vdW-DF2 run on hafnium zirconium oxide (HfZrO) [P3m1], (11-20) surface plane, 6.5 Å film finished: density of electronic states g(E) within roughly 0.2 eV on either side of the Fermi level = 0.877 states/eV per atom